First-principles data

[DFT-PBEsol] trigonal Co₂NiSi₆ in P3̄m1, No. 164, Sb substituting for Si (next to 1 Co and 3 Ni), 1 in 24: a-axis length = 3.802 Å, unit-cell edge length c = 9.267 Å, mean distance between the dopant and its 4 nearest neighbours = 2.417 Å, volumetric strain based on volume per atom = 2.400 %
[DFT (LDA)] tetragonal ordered Zr₀.₅Ti₀.₅N in P4/mmm, No. 123, neutral vacant Zr site, 32-atom cell: electronic DOS in a window of about ±0.4 eV centered on the Fermi energy = 0.387 states/eV per atom